Calculated properties

## methyl-terminated amorphous SiO2 with residual OH (2.8 Si-CH3 and 1.4 OH per nm²), a model of SiOCH, reaction O-H* + RuCpEt(CO)2 → O-RuEt(CO)2* + CpH (RuCpEt(CO)2 = dicarbonyl(cyclopentadienyl)(ethyl)ruthenium), supercell area 1.45 nm², p_gas = 10 Pa
transition-state theory on r2SCAN+rVV10 results
remark: this method missed its lab check on sticking probabilities; one patch of a glass that a learned potential made; the slab may have a lower form
log10 of the net rate per site in s⁻¹, ignoring competing reactions (150 °C): -10.8
log10 of the net rate per site in s⁻¹, ignoring competing reactions (250 °C): -8.1
log10 of the net rate per site in s⁻¹, ignoring competing reactions (350 °C): -6.3
log10 of the net rate per site in s⁻¹, ignoring competing reactions (450 °C): -5.2

## amorphous Si3N4 with surface densities of 4.3 NH2 and 4.3 NH per nm², reaction N-H* + HfCl4 → N-HfCl3* + HCl at a full inhibitor layer of butylamine (bound by BuNH2 → C4H11N*; 1.7 per nm²), less one molecule per cell,, supercell area 1.16 nm², p_gas = 10 Pa
transition-state theory on ωB97M-V//r2SCAN+rVV10 results
remark: not checked against measurements; from a constrained structure, not a true saddle; its edge-sharing tetrahedra may be unusually reactive; one patch of a glass that a learned potential made; the products lie above the transition state; the slab has a lower form; with estimated vibrations
log10 of the net rate per site in s⁻¹, ignoring competing reactions (150 °C): -3.5
log10 of the net rate per site in s⁻¹, ignoring competing reactions (250 °C): 0.3
log10 of the net rate per site in s⁻¹, ignoring competing reactions (350 °C): 2.9

## clean W(110), reaction [S]* + Ta(NMe2)5 → NMe2* + [S]Ta(NMe2)4* (Ta(NMe2)5 = pentakis(dimethylamido)tantalum) at a full inhibitor layer of butanethiol (bound by BuSH → C4H9* + S* + ½ H2; 2.7 per nm²), less one molecule per cell,, supercell area 1.48 nm², p_gas = 10 Pa
transition-state theory on optB88-vdW//r2SCAN+rVV10 results
remark: not checked against measurements; from a constrained structure, not a true saddle; the product can fall back, so it assumes a further step that takes 1 s; the separated products may be too high; with estimated vibrations
log10 of the net rate per site in s⁻¹, ignoring competing reactions (150 °C): -11.7
log10 of the net rate per site in s⁻¹, ignoring competing reactions (250 °C): -12.5
log10 of the net rate per site in s⁻¹, ignoring competing reactions (350 °C): -13.4

## clean Ru(0001), reaction [C6H17N2Si]* + Ru(C6H6)(chd) → [C6H17N2Si]Ru(C6H6)* + chd (Ru(C6H6)(chd) = (benzene)(1,3-cyclohexadiene)ruthenium) at a full inhibitor layer of bis(dimethylamino)dimethylsilane (bound by SiMe2(NMe2)2 → SiC6H17N2* + ½ H2; 1.9 per nm²), supercell area 1.57 nm², p_gas = 10 Pa
transition-state theory on r2SCAN+rVV10 results
remark: not checked against measurements; from a constrained structure, not a true saddle; the true top may be higher; with estimated vibrations
log10 of the net rate per site in s⁻¹, ignoring competing reactions (150 °C): -27.2
log10 of the net rate per site in s⁻¹, ignoring competing reactions (250 °C): -22.2
log10 of the net rate per site in s⁻¹, ignoring competing reactions (350 °C): -18.8

## amorphous Al2O3 with 7.2 OH per nm², reaction C6H6O3P* + H* → C6H6 + HO3P* at a full inhibitor layer of phenylphosphonic acid (bound by PhPO3H2 + OH* → PC6H6O3* + H2O; 3.6 per nm²), 1.11 nm² cell
transition-state theory on optB88-vdW//r2SCAN+rVV10 results
remark: r2SCAN+rVV10 missed its lab check on layers' densities and losses; a higher saddle may lie on the way; one patch of a glass that a learned potential made; the loss may only thin the layer; the slab has a lower form
log10 of the net rate per site in s⁻¹, ignoring competing reactions (150 °C): -18.3
log10 of the net rate per site in s⁻¹, ignoring competing reactions (250 °C): -12.3
log10 of the net rate per site in s⁻¹, ignoring competing reactions (350 °C): -8.2
log10 of the net rate per site in s⁻¹, ignoring competing reactions (450 °C): -5.3

## amorphous HfO2 with 6.7 OH per nm², reaction O-H* + ZrCp(NMe2)3 → O-Zr(C5H5)(NMe2)2* + HNMe2 (ZrCp(NMe2)3 = (cyclopentadienyl)tris(dimethylamido)zirconium), 1.19 nm² cell, gas at 10 Pa
transition-state theory on rev-vdW-DF2//r2SCAN+rVV10 results
remark: this method missed its lab check on sticking probabilities; an upper limit; includes a rearrangement of the surface; no saddle was found; one patch of a glass that a learned potential made
log10 of the net rate per site in s⁻¹, ignoring competing reactions (150 °C): 4.2
log10 of the net rate per site in s⁻¹, ignoring competing reactions (250 °C): 4.1
log10 of the net rate per site in s⁻¹, ignoring competing reactions (350 °C): 3.9
log10 of the net rate per site in s⁻¹, ignoring competing reactions (450 °C): 3.2